Calculated properties

With SOGGA, we obtain for Li2MgHgBi2 in P-4m2 a bulk modulus of 36 GPa.

Calculations on MoCo2NiAl2 in I4mm with GGA-PBEsol yield a bulk modulus of 211 GPa.

Calculations on Cu2Ga2SO3 in Cm with GGA-PBEsol yield a bulk modulus of 107 GPa.

Calculations on KRbMg2Bi2 in P4mm with GGA-PBEsol yield a bulk modulus of 21 GPa.

Calculations on KY2FeO6 in R-3 with GGA-PBEsol yield a bulk modulus of 68 GPa.

With HISS+SOC, we obtain for Ca6ZrSe2S6 in Fm-3m a bulk modulus of 52 GPa.

Calculations on NaMgCuF6 in P312 with SevenNet-l3i5 (machine-learned potential) yield a bulk modulus of 40 GPa.

With LDA, we obtain for AgCuTlInS4 in I-4 a bulk modulus of 71 GPa.

Calculations on LiAg2NbSe4 in P-42m with GGA-PBEsol yield a bulk modulus of 18 GPa.

With GGA-PBEsol, we obtain for CsCd4P3 in P4/mmm a bulk modulus of 34 GPa.

Calculations on PbGe3Si6 in Imm2 with GGA-PBEsol yield a bulk modulus of 75 GPa.

With GGA-PBEsol, we obtain for CsPbAlCl6 in P312 a bulk modulus of 15 GPa.

Calculations on Nb3C2 in P4/mbm with r²SCAN yield a bulk modulus of 267 GPa.

Calculations on Mg2CoAl3 in P63/mmc with GGA-PBEsol yield a bulk modulus of 89 GPa.

With BEEF-vdW, we obtain for LaY3O in P4/mmm a bulk modulus of 58 GPa.

With SevenNet-l3i5 (machine-learned potential), we obtain for SrAgZnSi2 in I-4m2 a bulk modulus of 65 GPa.

With GGA-PBEsol, we obtain for Cu2ZnSiO4 in C2/m a bulk modulus of 162 GPa.

Calculations on Sr3Y4O9 in R3 with SevenNet-0 (machine-learned potential) yield a bulk modulus of 106 GPa.

Calculations on In4PN2Sb in P-4m2 with GGA-PBEsol yield a bulk modulus of 78 GPa.

Calculations on Sc2GaAlN4 in I-4 with GGA-PBEsol yield a bulk modulus of 167 GPa.

With SevenNet-0 (machine-learned potential), we obtain for Li2Zn2PSb in R3m a bulk modulus of 41 GPa.

With GGA-PBEsol, we obtain for CsPbTlCl6 in P312 a bulk modulus of 12 GPa.

With r²SCAN, we obtain for MgCdSn2P4 in I-4 a bulk modulus of 64 GPa.

Calculations on titanium nitride (TiN) in Pm-3m with r²SCAN yield a bulk modulus of 221 GPa. Experimentally, TiN (Fm-3m) has a bulk modulus of 292 GPa.